DFT results

With HSE06 hybrid DFT, we obtain for TiSrLi₂O₄ (I4̄2m) a V/N of 12.1 Å³ per atom.
Calculations on hafnium(IV) telluride (HfTe₂) (P6₃mc) (-2% biaxial strain parallel to (0001)) with rev-vdW-DF2 yield a V/N of 29.6 Å³ per atom.